Simulation summary

According to r²SCAN+SOC, NiIrSi2 in Pmc21 has a density of states within about 0.2 eV of the Fermi level of 0.305 states/eV per atom.
At the HSE level, ordered In0.2Ga0.8P0.6As0.4 in R3m (uniaxial strain ε = +1% along [11-20]) shows a calculated band gap of 1.53 eV.
According to r²SCAN, CoSi2 in I4/mcm (remark: without LO-TO splitting) has a top optical phonon of 438 cm⁻¹.
At the GGA-PBEsol level, TiYC in P4/nmm (lattice parameters set to YTiO values) shows a lowest optical phonon at the zone centre (negative if imaginary) of 113.8 cm⁻¹.